crystal & symmetry & system & method & ΔH_f [eV/atom] & expt. \\
\hline
orthorhombic La2HfO5 & Pnma, No. 62 & - & r²SCAN & -3.77 & - \\
tetragonal Ir3GaSb & P4/nmm, No. 129 & - & r²SCAN & -0.10 & - \\
tetragonal Ba4La8Zn3FeO20 & P-42m, No. 111 & - & r2SCAN+U & -3.13 & - \\
Al3V3O8 & R-3m & - & r²SCAN & -2.91 & - \\
trigonal Hf12Al4C9 & P-3m1, No. 164 & - & r²SCAN & -0.93 & - \\
BaZn3O4 & P3121 & - & r2SCAN+rVV10 & -1.96 & - \\
cubic LaIr4Hg & F-43m, No. 216 & spin-paired calculation & r²SCAN & -0.21 & - \\
LiGdCd10O8S4 & P1 & - & r²SCAN & -1.27 & - \\
monoclinic Sc4ZrN4 & C2/m, No. 12 & - & r²SCAN & -1.92 & - \\
tetragonal Hf2Te & P4/nmm, No. 129 & - & r2SCAN+rVV10 & -0.58 & - \\
trigonal HgW2S4 & P-3m1, No. 164 & - & r²SCAN & -0.76 & - \\
cubic Li3GdN2 & Ia-3, No. 206 & - & r2SCAN+rVV10 & -0.92 & - \\
tetragonal ZnMn3TeO10 & P42nm, No. 102 & - & r2SCAN+U & -1.61 & - \\
tetragonal Sr4GeTe2 & I-42d, No. 122 & - & r2SCAN+rVV10 & -1.41 & - \\
In4GaAs5 & Imm2 & - & r2SCAN+rVV10 & -0.37 & - \\
PbSnNb2S4 & P-3m1 & - & r2SCAN+rVV10 & -0.99 & - \\
monoclinic La4RhSn4 & C2/m, No. 12 & - & r²SCAN & -0.90 & - \\
monoclinic HgAl4 & P21/m, No. 11 & - & r²SCAN & 0.03 & - \\
tetragonal CsLiScIn3 & P4/nmm, No. 129 & - & r2SCAN+rVV10 & -0.26 & - \\
orthorhombic BaSrTeO5 & Pnma, No. 62 & - & r²SCAN & -2.31 & - \\
orthorhombic Cr2RhO6 & Cmmm, No. 65 & - & SCAN & -1.83 & - \\
orthorhombic ScNiAl2 & Cmcm, No. 63 & - & r2SCAN+rVV10 & -0.68 & - \\
trigonal Na2Ra2BaHgAs2S2 & P-3m1, No. 164 & - & r²SCAN & -1.34 & - \\
tetragonal Ti3NbN4 & I4/mmm, No. 139 & - & r²SCAN & -1.75 & - \\
trigonal NiMoPS2 & P3m1, No. 156 & - & r²SCAN & -0.57 & - \\
cubic Mn4GaSe8 & F-43m, No. 216 & - & r2SCAN+rVV10 & -0.72 & - \\
orthorhombic BaB2O4 & Pbcn, No. 60 & - & r²SCAN & -2.88 & - \\
orthorhombic MgV2O6 & Pbcn, No. 60 & - & r2SCAN+U & -2.54 & MgV2O6 (C2/m): formation enthalpy -526.19 kcal/mol (298 K) \\
orthorhombic Y2Au & Pnma, No. 62 & - & r²SCAN & -0.71 & - \\
Cs2CrO4 & Cmc21 & - & r²SCAN & -2.13 & Cs2CrO4 (Pnma): formation enthalpy -341.45 kcal/mol (298.15 K, solution calorimetry) \\
tetragonal TiTaReAu & P4/nmm, No. 129 & - & PBEsol & -0.43 & - \\
monoclinic Mo3ReAsTe7 & Pm, No. 6 & - & r2SCANh & -0.19 & - \\